Simulation summary

## underdense amorphous InGaZnO₄ of density 5.53 g/cm³, In atom (bonded to 5 O; to 6 O without the defect; 2.70 Å from the defect) at an O vacancy (charge 0; the missing O was bonded to 2 In and 1 Ga; nearest metals Ga at 1.8 Å, In at 1.8 Å, In at 2.7 Å, Ga at 2.9 Å and Zn at 3.3 Å)
LAK on r2SCAN geometries results
remark: such values missed their lab check, which had only other elements; a learned potential made the glass
quadrupole coupling C_Q of ¹¹⁵In: 233 MHz